Task: estimate the r2SCAN+rVV10 result for the reaction O-H* + MoO2Cl2 → O-MoO2Cl* + HCl at a full inhibitor layer of HCOOH (bound by HCOOH + OH* → CHO2* + H2O; 4.1 per nm²), less one molecule per cell, on amorphous SiO2 with 4.1 OH/nm² (1.45 nm² cell) (remark: not checked against measurements; one patch of a glass that a learned potential made; the slab has a lower form).
Answer: apparent activation energy relative to the separated reactants 0.18 eV, activation barrier relative to the adsorbed state 1.22 eV, ΔE, separated reactants → adsorbed products -0.24 eV and ΔE_rxn (separated reactants → separated products) 0.21 eV